First-principles data

bare amorphous InGaZnO4 substrate, Si atom (bonded to 2 N and 2 C) of intact adsorbed SiMe2(NMe2)2, 0.86 nm⁻² coverage / r2SCAN+rVV10 (remark: one small patch, and a learned potential made the glass) / smallest bond length d(Si–N): 1.79 Å / length of the longest silicon–nitrogen bond: 1.80 Å / smallest bond length d(Si–C): 1.85 Å / length of the longest silicon–carbon bond: 1.87 Å / vertical position with respect to the top non-H surface atom prior to adsorption: 1.4 Å
amorphous SiO2 bearing 4.1 OH groups per square nanometer, C atom (in a molecule with no bond to the surface; bonded to H, 2 C and Hf; one of 10 alike) of intact adsorbed HfCp2Me2, 0.69 nm⁻² coverage / r2SCAN on r2SCAN+rVV10 geometries (remark: one small patch, and a learned potential made the glass; the surface is metastable, as it has a lower form) / C Bader charge (ground state): -0.13 e / QTAIM charge of C in the presence of the core hole, including the hole's charge: -1.26 e / extra electrons in the adsorbate's Bader volumes with the core hole relative to the ground state (overestimate of charge transfer): 0.05 / range of initial-state C 1s core-level shifts among like atoms (max − min): 0.41 eV
Si(100)-(2×1), with one H on each dimer atom, gain peak (mostly the bend of CH bonded to two C and Hf; the higher in wavenumber of 2 such) in the infrared difference spectrum (after less before, reacting groups only, field normal to the surface, 20 cm-1 line width) of the step Si-H* + HfCp(NMe2)3 → Si-Hf(C5H5)(NMe2)2* + HNMe2, 1.2 nm² cell / r2SCAN+rVV10 (remark: not checked against measurements; this method's intensities are noisy on Si and Ge, and weak ones by twofold or more; the product may have lower forms) / infrared intensity per cell of a single line as high as the gain peak: 5.2 km/mol
monoclinic HfO2, S-for-O substitution, threefold O site, neutral, S relaxed off the site, 1e20 defects/cm³, 300 K, relaxation-time approximation / PBEsol (partly with r2SCAN force constants) + T-matrix and Boltzmann transport (remark: the same calculation in r2SCAN missed its lab check; the host's anharmonic force constants fit less well than usual) / ν at 50% cumulative κ_L: 2.1 THz / phonon MFP Λ at κ_cum/κ_L = 50%: 42 nm
HCOOH-based thermal ALD of ruthenium from [Ru(η⁶-p-cymene)(η⁴-1,3-cyclohexadiene)] on Ru(0001), doses: 10 Pa for 2 s then 100 Pa for 10 s, with 5 s purges, chd: 1,3-cyclohexadiene, cymene: p-cymene / a mean-field microkinetic model on rev-vdW-DF2 (worse than guessing on published processes) (remark: this model missed its lab check; the model has no sink for the precursor's carbon, so any that stays limits growth; no sign that the precursor is stable; rests on which adsorbates are assumed to crowd each other; the precursor may go on decomposing, so the real window may end far lower; the film may be impure) / high-temperature end of the ALD window for a scan from 50 to 400 °C: 400 °C
inward migration of atomic nitrogen at the (110) surface of molybdenum, 5.3 at./nm² of adsorbed N (3 per simulation cell), weakest-bound atom migrating from the shallower (≤ 2.15 Å) to the deeper (2.15–4.3 Å) subsurface region, most stable site in each, others as surface spectators / BEEF-vdW on rescaled rev-vdW-DF2 geometries (remark: not checked against measurements) / overall activation energy (no ZPE): 1.48 eV
GaAs, N-for-As substitution neighboring an O-for-As substitution, charge +1, atom: N with 4 Ga at 1.97 to 2.11 Å, part of the defect / r²SCAN / net Bader charge on N in the ground state: -1.34 e